crystal	space group	system	method	result
S2Se4V2W	P3m1, trigonal	-	r2SCAN+D3(BJ)	magnetic moment 0.2 μB per atom
Ba2Cl2CuO2	I4/mmm, tetragonal	at the lattice parameters of Sr2CuO2Cl2	PBEsol+DMFT	largest lasting moment of a d shell in the paramagnet 0.791 μB; largest instantaneous moment of a d shell 0.914 μB
Cd8SeTe7	Pmm2, orthorhombic	-	Stillinger-Weber (force field)	shear modulus (Hill average) 20.91 GPa; Young's modulus (Hill average) 54.13 GPa; Poisson's ratio (Hill average) 0.294; longitudinal speed of sound in a polycrystal 3.499 km/s; transverse speed of sound in a polycrystal 1.889 km/s; elastic Debye temperature 195.4 K
FePtPdNi	I-4m2	-	EAM (force field)	shear modulus (Hill average) 50.11 GPa; Young's modulus (Hill average) 138.5 GPa; elastic constant C11 258.8 GPa; elastic constant C12 164.6 GPa; elastic constant C13 185.0 GPa; elastic constant C33 196.6 GPa